DFT results

compound; space group; system; functional; remark; Q with thermal equilibrium vacancies (Rh-rich limit) [eV]; Q with thermal equilibrium vacancies (Al-rich limit) [eV]
rhodium aluminide; Pm-3m; vacancy-assisted vanadium migration, substitutional on the Rh site, paired with a Rh vacancy, chemical potentials limited by the elemental phases or spontaneous vacancy formation, competing compounds neglected; PBEsol on r²SCAN geometries; "the same calculation in r2SCAN missed its lab check; an upper bound; diffusion in real samples may be far faster"; 5.43; 3.49